Ti2RhPt9 (P4/mmm) | DFT (r2SCAN) | DOS at the Fermi level: 0.90 per eV per atom
La6IrPt2Br3 (C2/m) | r2SCAN+rVV10 | DOS at the Fermi level: 0.71 per eV per atom
LaCuZnAl2 (Imm2) | DFT (r2SCAN) | DOS at the Fermi level: 0.44 per eV per atom
In2SbAs (P-4m2) | r2SCAN+rVV10 | DOS at the Fermi level: 0.002 per eV per atom
Sr3CaMg8 (R3m) | DFT (r2SCAN) | DOS at the Fermi level: 0.75 per eV per atom
Y4Ru3Ag (P4/mmm) | DFT (r2SCAN) | DOS at the Fermi level: 0.47 per eV per atom
Ca2Pt4CuGe3 (P-4m2) | DFT (r2SCAN) | DOS at the Fermi level: 0.53 per eV per atom
YNi2Pt3 (P6/mmm) | DFT (r2SCAN) | DOS at the Fermi level: 0.83 per eV per atom
TiNiAl5 (P4/mmm) | DFT (r2SCAN) | DOS at the Fermi level: 0.42 per eV per atom
LaYMo2Si2C (Cm) | DFT (r2SCAN) | DOS at the Fermi level: 0.22 per eV per atom
Sr2MgPt4Zn3 (P-4m2) | DFT (r2SCAN) | DOS at the Fermi level: 0.34 per eV per atom
Ni3Pt4Cu (Pmma) | DFT (r2SCAN) | DOS at the Fermi level: 0.89 per eV per atom
Mg5In4Al (P4/mmm) | DFT (r2SCAN) | DOS at the Fermi level: 0.38 per eV per atom
SrYZn4 (P6/mmm) | DFT (r2SCAN) | DOS at the Fermi level: 0.52 per eV per atom
Sr2Pt3Al5 (Cmc21) | DFT (r2SCAN) | DOS at the Fermi level: 0.46 per eV per atom
HfRuIrZn (F-43m) | DFT (r2SCAN) | DOS at the Fermi level: 0.67 per eV per atom
Ti4V4Mo3 (C2/m) | DFT (r2SCAN) | DOS at the Fermi level: 1.07 per eV per atom
Sc4Pd2AgZn (R-3m) | DFT (r2SCAN) | DOS at the Fermi level: 0.63 per eV per atom
LiBa2Pb6 (Fm-3m) | DFT (r2SCAN) | DOS at the Fermi level: 0.30 per eV per atom
BaIr3Si2 (P6/mmm) | DFT (r2SCAN) | DOS at the Fermi level: 0.29 per eV per atom
Co3Ni3Cu (P63/m) | DFT (r2SCAN) | DOS at the Fermi level: 0.91 per eV per atom
LaYC4 (C2/m) | DFT (r2SCAN) | DOS at the Fermi level: 0.29 per eV per atom
TiW2Mn (F-43m) | DFT (r2SCAN) | DOS at the Fermi level: 0.55 per eV per atom
PdAg14Au (Amm2) | DFT (r2SCAN) | DOS at the Fermi level: 0.30 per eV per atom
Bi5O2S5 (C2/m) | DFT (r2SCAN) | DOS at the Fermi level: 0.22 per eV per atom
MgHfGa (P63/mmc) | DFT (r2SCAN) | DOS at the Fermi level: 0.29 per eV per atom
CaV2Ir2 (I4/mmm) | DFT (r2SCAN) | DOS at the Fermi level: 0.57 per eV per atom
Sr2Au9Al3 (C2/c) | DFT (r2SCAN) | DOS at the Fermi level: 0.34 per eV per atom
HfCo2Ni (P4/mmm) | DFT (r2SCAN) | DOS at the Fermi level: 0.54 per eV per atom
Sc4Cr2Ga3C3 (C2/c) | DFT (r2SCAN) | DOS at the Fermi level: 0.31 per eV per atom
ScAg2Au8 (C2/m) | DFT (r2SCAN) | DOS at the Fermi level: 0.28 per eV per atom
NdMg2Ni9 (R-3m) | DFT (r2SCAN) | DOS at the Fermi level: 0.67 per eV per atom